Simulation summary

With DFT-r2SCAN, we obtain for the (11-20) surface of Hf3W2Si3B (P63/mcm) an electron work function of 4.3 eV. Calculations on the (001) surface of LiGe (I41/amd) with DFT-r2SCAN yield an electron work function of 3.2 eV. Calculations on the (061) surface of NaBeB4 (Cmcm) with r2SCAN+rVV10 yield an electron work function of 3.8 eV. With DFT-r2SCAN, we obtain for the (130) face of Ta3W4B2 (Cmmm, No. 65) an electron work function of 4.2 eV.